Calculated properties

PBE0-D3(BJ) on r2SCAN+rVV10 geometries predicts that the reaction La-O + HBr → La-Br + H-O of one molecule with one La-O bond in non-crystalline LaAlO3 (for one 2.79 Å bond chosen for a low-energy transition state, attacked La bonded to 6 O, leaving O bonded to 4 La at 87°, 127° and 130° to that bond) (remark: the same calculation in r2SCAN+rVV10 missed its lab check on reaction energies; a learned potential made the glass; other bonds change too; the search is unsure in glasses with a metal; the molecule falls apart with no barrier; the attacked bond doesn't fully break) has a reaction energy (from the free gas and the empty glass, negative if favourable) of -1.29 eV.
r2SCAN ΔSCF predicts that a complex of fluorine at the oxygen position and strontium at the lanthanum position in hexagonal La2O3 (charge 0, on the O site with 6 La at 2.73 Å, atom: F with 5 La at 2.78 to 2.83 Å, 1 Sr at 2.80 Å and 6 O at 3.06 to 3.15 Å, part of the defect) (remark: such values missed their lab check, which had only other elements) has a core-level F 1s binding-energy shift (relative to F on O's site at charge +1) of -0.16 eV, an initial-state part of the F 1s shift (relative to F on O's site at charge +1) of -0.20 eV and a final-state (screening) part of the F 1s shift (relative to F on O's site at charge +1) of 0.04 eV.
r2SCAN+rVV10//rev-vdW-DF2 gives the reaction Rh(EtCp)(cod)* → Rh(EtCp)* + cod* on Rh(211) (cod: 1,5-cyclooctadiene) (remark: the same calculation in rev-vdW-DF2 missed its lab check; the barrier may be far too high, as the path may not begin at the reactant's lowest pose; DFT didn't follow the whole path; the slab's lower magnetic state isn't used) an energy of the transition state relative to the gas-phase reactant of -3.42 eV.
rev-vdW-DF2//r2SCAN+rVV10 predicts that the reaction Si-O-H* + Ti(OMe)4 → Si-O-Ti(OMe)3* + MeOH (next cycle's ligand exchange; following O-H* + SiCl4 → O-SiCl3* + HCl and then O-SiCl3* + H2O → O-SiCl2(OH)* + HCl and then O-SiCl2(OH)* + H2O → O-SiCl(OH)2* + HCl and then O-SiCl(OH)2* + H2O → O-Si(OH)3* + HCl; the grafted Si is bonded to one O of the surface) on α-cristobalite SiO2(101) surface with 4.9 single silanol groups/nm² (calculated in a cell of 1.63 square nanometers) (remark: r2SCAN+rVV10 missed its lab check on barriers) has an activation barrier (from the adsorbed state) of 0.30 eV, a transition-state energy (relative to the separated reactants) of -0.82 eV, a reverse barrier (from the adsorbed products) of 0.37 eV and an overall barrier (largest rise from any state to a later one, desorption included) of 0.68 eV.
r2SCAN gives oxygen vacancy near the a-La2O3/a-SiO2 interface (0.3 Å into the amorphous SiO2 from interface 1, total charge +2, reaction: H in the O vacancy + H on a nearby anion → the vacancy + H2) (remark: one path at one site in one model; a doubtful saddle; no saddle lies above both ends; the reactants have a lower arrangement; not checked against measurements) a forward barrier of 1.78 eV.
HSE06 predicts that oxygen at the antimony position in Ga1 Sb1 (total spin moment of 0 μB in the +1 charge state and 1 μB in the 0 charge state) (remark: one charge is never the lowest (negative U); such energies were too low in their lab check) has a vertical emission energy if radiative (electron capture at charge +1) of 0.06 eV, a vertical photoionization energy (electron release from charge 0) of 0.62 eV, a vertical emission energy if radiative (hole capture at charge 0) of 0.15 eV and a vertical photoionization energy (hole release from charge +1) of 0.70 eV.
r2SCAN gives the Ag-B pair (Ag on Cu's site and interstitial B) in Cu (Fm-3m) (108-site supercell) a Ag-B distance (in the most stable configuration found) of 2.93 Å.
r2SCAN on HSE06 geometries predicts that a complex of titanium at the zirconium position and yttrium at the zirconium position in m-ZrO2 (charge 0, spin 1/2, about C1 symmetry, nucleus: O with 1 Ti at 2.07 Å and 3 Zr at 2.19 to 2.48 Å, 2.66 Å from the atom with the most spin) (remark: a lower, rearranged state exists; in a test radical the isotropic part was over 25% off the all-electron value) has an isotropic ¹⁷O hyperfine coupling a of -5.60 MHz and an axial ¹⁷O hyperfine coupling b (A∥ = a + 2b) of -5.11 MHz.
r2SCAN gives a free-standing 1.94 nm thick (001) film of Al3Zr (I4/mmm) (D023 structure, 13 atomic layers, both faces Al-terminated and cut 2.14 Å above the next Al/Zr layer, 300 K, current along [010], by projection on atomic spheres) a share of the ballistic conductance (layer 1 from the top, Al) of 9.5 %, a share of the ballistic conductance (layer 2 from the top, Al) of 1.7 %, a share of the ballistic conductance (layer 3 from the top, Zr) of 17.0 %, a share of the ballistic conductance (layer 4 from the top, Al) of 4.0 %, a share of the ballistic conductance (layer 5 from the top, Zr) of 14.6 % and a share of the ballistic conductance (layer 6 from the top, Al) of 1.7 %.
ωB97M-V/C-PCM//B3LYP-D4 predicts that NH4⁺-assisted Si–N cleavage by aqueous HF2⁻ in the Si(CH3)(OH)2-NHSiH3 model of SiCN (with 3 extra water molecules treated explicitly, 1 mol L⁻¹ preassembled etchant, via an associative pathway) (remark: this method missed its lab check; the change with temperature is unreliable; ωB97M-V's Si-N barriers are far below those from measured etch rates) has a log10 of the Eyring rate per bond in s⁻¹ (80 °C, 1 mol/L of preassociated etchant) of 0.7.
LAK on r2SCAN geometries gives an O atom (bonded to 4 In at 2.08 to 2.29 Å) in amorphous indium zinc oxide with an atomic In:Zn ratio of 2:1 (quenched structure 3, no defects) (remark: such values missed their lab check; a learned potential made the glass) a quadrupole coupling C_Q of ¹⁷O of 2.44 MHz.
r2SCAN+rVV10 gives Hf0.5Zr0.5O2:Ti (Pca2₁, Ti on 12.5% of cation sites) ((001)-oriented film at 0% biaxial strain, single Hf14Zr14Ti4O64 special quasirandom structure) a mean bond length of Ti of 2.011 Å.
optB88-vdW//rev-vdW-DF2 gives the reaction AlH2(dmap)* → AlH(dmap)* + H* on Ni(111) (dmap: 1-dimethylamino-2-propoxide) (remark: this method puts whole depositions too far uphill) a reaction energy (each species adsorbed separately) of 0.46 eV.
r2SCAN ΔSCF on r2SCAN+rVV10 geometries gives a C atom (bonded to 3 H and In; one of 3 alike) of intact adsorbed InMe3 on AlN(10-10) surface with every topmost Al capped by one NH2 and every topmost N by one H (coverage = 1.08/nm2) (remark: not checked against measurements) a core-level C 1s binding-energy shift (relative to C bonded to 3 H and In in gaseous InMe3) of -1.86 eV, an initial-state part of the C 1s shift (relative to C bonded to 3 H and In in gaseous InMe3) of -0.75 eV and a final-state (screening) part of the C 1s shift (relative to C bonded to 3 H and In in gaseous InMe3) of -1.11 eV.
B3LYP-D4/C-PCM gives the intermediate in the aqueous cleavage of the Si-C bond of SiF3-CH2F (a cluster model of a low-k film, as made or after a plasma) by HF (3 further explicit waters, etchant at 1 mol/L, associative path; at this point: adduct) a Si-C distance (bond to the leaving group) of 1.928 Å, a Si-O distance (new bond) of 1.997 Å and an angle between the new bond and the bond to the leaving group of 89 degrees.
r2SCAN predicts that a freestanding (112) thin film (t = 0.23 nm) of tetragonal Al3 Hf1 (I4/mmm) (Al3Ti-type (D0₂₂), 1 atomic layer, at 300 K, current direction [1-10]) (remark: not checked against measurements; the relaxation wasn't fully converged; magnetic here, unlike the bulk, perhaps spuriously; functionals differ widely on its moments) has a ballistic conductance per width (Fermi level shifted by -0.2 eV) of 2.13 G₀/nm, a ballistic conductance per width (Fermi level shifted by -0.1 eV) of 1.84 G₀/nm, a ballistic conductance per width (Fermi level shifted by +0.1 eV) of 1.23 G₀/nm and a ballistic conductance per width (Fermi level shifted by +0.2 eV) of 1.66 G₀/nm.
r2SCAN+rVV10 gives Janus monolayer PbSnSe2 of SnS type with Sn–Se in the top sublayer and Pb–Se in the bottom sublayer (homogeneous ferroelectric switching, lattice constants fixed, s the path length over all atoms) (remark: not checked against measurements) a polar displacement of the metals along the armchair axis at s = 0.12 Å of 0.15 Å, a polar displacement of the metals along the armchair axis at s = 0.21 Å of 0.09 Å, a polar displacement of the metals along the armchair axis at s = 0.31 Å of 0.00 Å, a polar displacement of the metals along the armchair axis at s = 0.37 Å of -0.05 Å, a polar displacement of the metals along the armchair axis at s = 0.42 Å of -0.09 Å and a polar displacement of the metals along the armchair axis at s = 0.47 Å of -0.13 Å.
r2SCAN-D4//ωB97X-D3(BJ) predicts that the post-reactive complex for Hf(C2H5)Cl3 + Zn(C2H5)2 → Hf(C2H5)2Cl2 + Zn(C2H5)Cl (ligand exchange, gas phase) (spin multiplicity 1) (remark: not checked against measurements) has an enthalpy at 298 K relative to the separated reactants of -35.7 kJ/mol.
DD-PBE0 on HSE06 geometries gives Ca on Ga's site next to In on Ga's site in wurtzite GaN (P63mc) (charge 0, spin 1/2, about C1 symmetry, nucleus: Ga with 4 N at 1.93 to 1.95 Å, 4.66 Å from the atom with the most spin) (remark: the isotropic part lacks core polarization) an isotropic ⁶⁹Ga hyperfine coupling a of -10.6 MHz and an axial ⁶⁹Ga hyperfine coupling b (A∥ = a + 2b) of 3.37 MHz.
r2SCAN on r2SCAN+rVV10 geometries predicts that an F atom (bonded to Cl; accepting an H bond from O; one of 3 alike) of intact adsorbed ClF3 on (100) surface of Si0.5Ge0.5 with each dimer capped by OH at silicon and H at germanium, the groups alternating sides along the row (coverage = 0.82/nm2) (remark: one random arrangement of the alloy; at best metastable, as a reacted form is lower) has a Bader charge of F (ground state) of -0.52 e and a range of the initial-state F 1s shifts over the like atoms (highest less lowest) of 0.35 eV.
harmonic transition-state theory on RPBE//rev-vdW-DF2 predicts that the reaction Ir(CH2CHCHCH2)(Cp)* → Ir(CH2CHCHCH2)* + (Cp)* on Ir(111) precovered with 5.6 CO per nm² (1.61 nm² cell) (remark: the saddle is mainly another motion than the bond's breaking; may be too fast, as any rise to the separated fragments isn't counted; the reactant is unbound in this method, so this means little) has a log10 of the forward rate constant in s⁻¹ (200 °C) of -6.4, a log10 of the forward rate constant in s⁻¹ (300 °C) of -3.3 and a log10 of the forward rate constant in s⁻¹ (400 °C) of -1.1.
PBE0-D3(BJ)//ωB97X-D3(BJ) predicts that the protonolysis reaction Ta(CH3)2Cl2F(g) + HF(g) → Ta(CH3)Cl2F2(g) + CH4(g) (remark: the same calculation in ωB97M-V missed its lab check on activation energies) has an activation enthalpy at 298 K (from separated reactants, singlet path) of 9.9 kJ/mol.
optB86b-vdW on r2SCAN geometries gives Ge migration by the vacancy mechanism in Nb2N (P-31m) (on Nb's site, paired with a vacancy of Nb) (remark: not checked against measurements) a solute-vacancy binding energy (positive if they attract) of 0.79 eV.
r2SCAN ΔSCF on r2SCAN+rVV10 geometries gives a C atom (bonded to 3 H and C; the higher in binding energy of 2 such) of intact adsorbed iPrOH on amorphous HfO2 with 6.7 OH per nm² (coverage 0.84 per nm²) (remark: not checked against measurements; one small patch, and a learned potential made the glass) a core-level C 1s binding-energy shift (relative to C bonded to 3 H and C in gaseous iPrOH, 1.52 Å from its heavy neighbour) of -0.85 eV, an initial-state part of the C 1s shift (relative to C bonded to 3 H and C in gaseous iPrOH, 1.52 Å from its heavy neighbour) of 0.41 eV and a final-state (screening) part of the C 1s shift (relative to C bonded to 3 H and C in gaseous iPrOH, 1.52 Å from its heavy neighbour) of -1.26 eV.
HSE06 predicts that interstitial C near the nitrided SiO2/4H-SiC(11-20) interface (0.9 Å into the 4H-SiC from interface 2, bonded to 1 O at charge +2, bonded to 1 N + 3 Si at charge -2, Fermi level at the VBM of 4H-SiC, against graphite) (remark: one site in one model; not checked against measurements) has a formation energy (charge +1) of 4.04 eV, a formation energy (charge 0) of 5.06 eV and a formation energy (charge -1) of 7.90 eV.
HSE06 on r2SCAN geometries gives a Ga atom (bonded to 4 O; 2.58 Å from the defect) at interstitial H (charge -1; as a hydroxyl; nearest metals Ga at 2.3 Å, In at 2.4 Å, Ga at 2.6 Å, In at 2.6 Å and In at 3.4 Å) in amorphous In-Ga oxide (In:Ga = 3:1) (remark: such values missed their lab check; a learned potential made the glass; it may ionize in a larger cell; metals trap two of the electrons, and in HSE06 such forms are almost never as stable as charge +1) a quadrupole coupling C_Q of ⁷¹Ga of -16.3 MHz.
r2SCAN+rVV10 predicts that the etch step *Ga + *OH + HCl(g) → *Ga-Cl + H2O(g) (HCl turning OH into H2O; once the site has reacted with 1 HCl) on clean (010) face of beta-Ga2O3 (computational cell spanning 1.37 nm² in the surface plane) (remark: not checked against measurements; a barrierless path may exist; a higher saddle may lie on the way; includes a rearrangement after desorption; the surface is metastable, as it has a lower form) has an overall barrier (largest rise from any state to a later one, desorption included) of 1.44 eV.
transition-state theory on r2SCAN+rVV10 gives one HCl molecule in non-crystalline TiSi2O6 (at one cell's bottleneck, in a ring of 2 Ti, 4 Si and 6 O atoms, centred 1.8 Å from the nearest atom of the undisturbed glass, closest contact H to O 2.14 Å) (remark: not checked against measurements; a learned potential made the glass; may hold only below about 10^5 Pa; for the intact gas, which may also react with the glass; uncertain by an order of magnitude or more; a real film may be far more permeable) a log10 of the permeability in mol/(m s Pa) (that cell's, dilute gas, 25 °C) of -39.7.
HSE06 predicts that silicon at the yttrium position in cubic Y2O3 (Y site, CN = 6 (O), d_avg = 2.28 Å, M = 1 μB (q = 0), 0 μB (q = -1), metastable at q = 0) (remark: it has rearranged away from the named sites; one charge is never the lowest (negative U); the host also self-traps holes; such energies were too low in their lab check) has a vertical emission energy if radiative (hole capture at charge -1) of 2.30 eV and a vertical photoionization energy (hole release from charge 0) of 5.22 eV.
r2SCAN molecular dynamics predicts that one impact of a neutral 25 eV Ne atom on NH2/NH-terminated amorphous Si3N4 after structural rearrangement (normally incident, aimed 1.12 Å from N at depth 4.2 Å and 0.41 Å from Si at depth 5.2 Å, substrate temperature 0 K, depths relative to the highest substrate atom, negative above it) (remark: one trajectory, not a mean; a learned potential made the glass) has a distance from the projectile to its nearest atom (at 26.4 fs) of 1.66 Å, a distance from the projectile to its nearest atom (at 31.5 fs) of 1.62 Å, a distance from the projectile to its nearest atom (at 36.5 fs) of 1.37 Å, a distance from the projectile to its nearest atom (at 46.9 fs) of 1.79 Å, a distance from the projectile to its nearest atom (at 73.9 fs) of 2.01 Å and a distance from the projectile to its nearest atom (at 115.9 fs) of 1.73 Å.
ωB97M-V/SMD//B3LYP-D4 gives the first intermediate in the aqueous oxidation of the Si-Si bond of SiF3-SiF3 (a cluster model of silicon) by peracetic acid (3 further explicit waters, etchant at 1 mol/L, multistep oxidation; at this point: with the bond whole) a Si-Si Wiberg bond order (bond to the leaving group) of 0.81, an intrinsic atomic orbital charge on the central Si of 1.57 e and an intrinsic atomic orbital charge on the leaving Si of 1.63 e.
r2SCAN+rVV10 predicts that HfO2:Ti (Pca2₁, Ti on 6.25% of cation sites) (uniform switching with polar-spacer interchange, (001) film, ε_biax = +2%, one quasirandom Hf30Ti2O64 cell) has a mean travel of the anions relative to the cations of 0.493 Å and an effective charge of an anion over its travel of -1.86 e.